DFT results

Task: estimate the PBEsol ΔSCF on r2SCAN geometries result for an Al–vacancy defect pair (Al_Zn–V_Zn) in ZnSe (charge -1, atom: Se with 1 Al at 2.35 Å and 2 Zn at 2.44 Å, 2.4 Å from the defect) (remark: such values missed their lab check, which had only other elements).
Answer: Se 3d core-level binding energy shift from the defect-free crystal -0.52 eV